Formula, Symmetry, Case, Functional, Remark, Result
Sn2Ge5Si, P3m1, -, AM05, -, volume 26 Å³ per atom
Pb₃SnS₄, "C2/m, no. 12", -, r2SCAN+rVV10, -, energy of formation -0.7 eV per atom
fct FePt, -, -, AM05, without LO-TO splitting, top optical phonon 241 cm⁻¹
Pb₄Ge₃Si₃, "Imm2, no. 44", at the lattice parameters of Sn₄Ge₃Si₃, HISS, -, density of states within about 0.2 eV of the Fermi level 0.090 states/eV per atom
Mg₅ZnO₆, "P6̄m2, no. 187", "under biaxial strain of +2% in the (112̄0) plane, other dimensions fixed", r2SCAN, -, "energy relative to the unstrained cell 7.849 meV/atom; mean in-plane stress, positive in tension 5.931 GPa"
Sr₂MgZn, "P4/mmm, no. 123", +3.38% shear deformation between [100] and [001], r2SCAN, -, lowest optical phonon at the zone centre (negative if imaginary) 77.50 cm⁻¹
Au₅Cu, "P4/mmm, no. 123", -, PBEsol, -, density of states within about 0.2 eV of the Fermi level 0.269 states/eV per atom
pyrite-type IrO₂, -, -, r2SCAN, -, density of states within about 0.4 eV of the Fermi level 0.616 states/eV per atom
TiV5Sn2, P-4m2, -, PET-OMat-S (machine-learned potential), without LO-TO splitting, top optical phonon 278 cm⁻¹
IrCu₈, "I4/mmm, no. 139", -, HSE06, -, volume 12 Å³ per atom
Bi₂In₂S₅O, "P1, no. 1", -1.5% (010) biaxial strain, r2SCAN+SOC, -, computed smallest direct gap 1.584 eV
Ag₂HgGeS₃Te, "Cm, no. 8", +3% (001) biaxial strain, r2SCAN, -, "energy relative to the unstrained cell 5.916 meV/atom; mean in-plane stress, positive in tension 1.225 GPa"